Computed values

| Crystal | Space group | System | Functional | Result |
|---|---|---|---|---|
| CeMnSi | P4/nmm | neutral Mn-on-Si antisite, 24-atom cell | DFT-PBEsol | density of states within about 0.4 eV of the Fermi level 2.148 states/eV per atom |
| Mg3Y3PdCuGa | P-6 | Cd(Cu) defect, 16.7% Cd-doped | r²SCAN-L | density of states within about 0.4 eV of the Fermi level 0.709 states/eV per atom |
| intermetallic IrRh2Ni5 | I4/mmm | - | DFT (LDA) | density of states within about 0.4 eV of the Fermi level 1.731 states/eV per atom; spin polarisation near the Fermi level -18.74 %; largest spin moment on one atom 0.712 μB |
| intermetallic Ti3AgAl4 | P2/m | neutral v(Ag) defect, supercell size: 32 atoms | DFT-r2SCAN | density of states within about 0.4 eV of the Fermi level 0.699 states/eV per atom |